DFT-r2SCAN gives chalcopyrite BeSiAs2 a phonon free energy Fph(50 K) of 56 meV/atom, a phonon free energy Fph(100 K) of 54 meV/atom, a phonon free energy Fph(200 K) of 44 meV/atom, a phonon free energy Fph(298 K) of 24 meV/atom, a phonon free energy Fph(600 K) of -72 meV/atom and a phonon free energy Fph(1000 K) of -257 meV/atom. DFT-r2SCAN predicts that YAgS2 (P-421m) has a maximum longitudinal piezoelectric coefficient e33* of 0.04 C/m2, a maximum longitudinal piezoelectric coefficient d33* of 0.0 pC/N, a largest shear piezoelectric modulus d of 6.2 pC/N, a hydrostatic d coefficient magnitude of 0.0 pC/N, a maximum longitudinal g coefficient of 0.1 mV m/N and a max. coupling kt² of 0.0 %.